Within TPSS, the (001) surface of RuAl3 (P42/mnm) (9.8 Å film) is found to have a work function φ of 3.88 eV.
A (0 1 0) slab of orthorhombic La<sub>3</sub>O<sub>6</sub>Sc (Amm2) (9.3-Å-thick slab) was studied in r2SCAN+D3(BJ), where its VBM depth below vacuum equals 4.81 eV.
Within GGA-PBEsol, monoclinic Ge<sub>4</sub>SSe<sub>6</sub>Sn<sub>4</sub>Te (Pm) is found to have a volume of 24.4 Å³ per atom.
Within HISS+SOC, monoclinic MoS<sub>6</sub>SnW (Cm) is found to have a computed bandgap of 1.05 eV.
Within HSE06, orthorhombic CdS<sub>2</sub>SeTeZn<sub>3</sub> (Imm2) is found to have an energy relative to the composition-weighted average of CdZn<sub>3</sub>Se<sub>3</sub>Te and CdZn<sub>3</sub>S<sub>3</sub>Te in their Imm2 forms of 0.700 meV/atom.
Within r2SCAN+SOC, monoclinic P<sub>2</sub>Se<sub>4</sub>Zr<sub>5</sub> (C2/m) is found to have a DOS within ~0.4 eV of E<sub>F</sub> of 0.326 states/eV per atom.
Within HSE06, a (1 1 0) slab of orthorhombic In<sub>4</sub>LaPd (Cmcm) (4.4-Å-thick slab) is found to have a work function φ of 3.77 eV.
Within HSE06, triclinic Re<sub>2</sub>Te<sub>12</sub>Zr<sub>13</sub> (P1) (small pair separation) (remark: doubtful: it includes the strain energy of another functional's geometry) is found to have an energy change ΔE on forming the pair from isolated defects of 0.983 eV.